Simulation summary

Compound	Case	Theory	Remark	Result
OCH3-functionalized α-cristobalite SiO2(101) (4.9 groups nm⁻²)	reaction SiMe3(NMe2) → SiMe3* + NMe2* (opening one of the surface's Si-O bonds; SiMe3(NMe2) = (dimethylamino)trimethylsilane), 10 Pa gas pressure, 1.63 nm² cell	transition-state theory on optB88-vdW//r2SCAN+rVV10	r2SCAN+rVV10 missed its lab check on sticking probabilities; a lower path may exist; a lower, reacted state exists; with estimated vibrations	log10 of the surface reaction rate constant relative to the adsorbed state, k in s⁻¹, T = 250 °C -22.4
non-crystalline HfO2 with 6.7 surface OH groups per square nanometer	reaction O-[C6H11]* + HfCl4 → O-HfCl3* + [C6H11]Cl at a full inhibitor layer of 3-hexyne (bound by hexyne + H* → C6H11*; 2.5 per nm²), 10 Pa gas pressure, 1.19 nm² cell	transition-state theory on rev-vdW-DF2//r2SCAN+rVV10	not checked against measurements; from a constrained structure, not a true saddle; one patch of a glass that a learned potential made; with estimated vibrations	log10 of the surface reaction rate constant relative to the adsorbed state, k in s⁻¹, T = 250 °C -5.5
non-crystalline Al2O3 with 7.2 surface OH groups per square nanometer	reaction [C2H5S]* + MoCl5 → Cl* + [C2H5S]MoCl4 at a full inhibitor layer of ethanethiol (bound by EtSH + OH* → C2H5S* + H2O; 4.5 per nm²), less one molecule per cell,, 10 Pa gas pressure, 1.11 nm² cell	transition-state theory on HSE06-D3(BJ)//r2SCAN+rVV10	not checked against measurements; from a constrained structure, not a true saddle; one patch of a glass that a learned potential made; the slab has a lower form; with estimated vibrations	log10 of the surface reaction rate constant relative to the adsorbed state, k in s⁻¹, T = 400 °C 6.2
clean (0001) surface of ruthenium	reaction [C5H6O2]H* + Ru(dmpd)2 → [C5H6O2]Ru(dmpd)* + Hdmpd (Ru(dmpd)2 = bis(2,4-dimethylpentadienyl)ruthenium) at a full inhibitor layer of acetylacetone (enol) (bound by Hacac → C5H7O2* + ½ H2; 2.5 per nm²), less one molecule per cell,, 10 Pa gas pressure, 1.57 nm² cell	transition-state theory on rev-vdW-DF2//r2SCAN+rVV10	not checked against measurements; from a constrained structure, not a true saddle; with estimated vibrations	log10 of the surface reaction rate constant relative to the adsorbed state, k in s⁻¹, T = 250 °C -1.2
amorphous Si3N4 with surface densities of 4.3 NH2 and 4.3 NH per nm²	reaction N-[C2H6ClSi]* + Hf(NMe2)4 → N-Hf(NMe2)3* + [C2H6ClSi]NMe2 (Hf(NMe2)4 = tetrakis(dimethylamido)hafnium) at a full inhibitor layer of dichlorodimethylsilane (bound by SiMe2Cl2 + H* → SiC2H6Cl* + HCl; 2.6 per nm²), less one molecule per cell,, 10 Pa gas pressure, 1.16 nm² cell	transition-state theory on ωB97M-V//r2SCAN+rVV10	not checked against measurements; a higher saddle may lie on the way; an unconfirmed saddle; its edge-sharing tetrahedra may be unusually reactive; one patch of a glass that a learned potential made; the slab has a lower form; with estimated vibrations	log10 of the surface reaction rate constant relative to the adsorbed state, k in s⁻¹, T = 250 °C -18.0